Calculated properties

| Formula | Symmetry | Case | Method | Remark | Result |
|---|---|---|---|---|---|
| HgO | P3221 | Mn substituting for Hg, 1 in 12 | rVV10 | doubtful: the moment doesn't fit the electron count, so bands are partly filled on this k-mesh | net spin magnetic moment per cell 3.872 Bohr magnetons; max. atomic spin moment ms 3.087 Bohr magnetons |
| ZrTiSn2S8 | P2/m, #10 | Cl_S center (next to 2 Sn and 1 Ti), 1 in 16 | PET-OMAD-S (machine-learned potential) | doubtful: it includes the strain energy of another functional's geometry | energy of substitution -1.05 eV |